First-principles data

At the r²SCAN+rVV10 level, Ra2PoF2 (I4/mmm) shows a calculated Eg (direct) of 2.37 eV and a calculated electronic band gap Eg with SOC included of 1.68 eV.